We ran r2SCAN+rVV10 on rescaled r2SCAN geometries on C interstitial migration in ZrSi2 (Cmcm) (remark: not checked against measurements; the barrier within one plane is at rougher settings; one hop wasn't confirmed by a DFT saddle, so a barrier may be higher) and found that its migration energy Em within the (010) plane excluding ZPE is 1.21 eV and its diffusion barrier in the (010) plane with r2SCAN zero-point correction is 1.17 eV.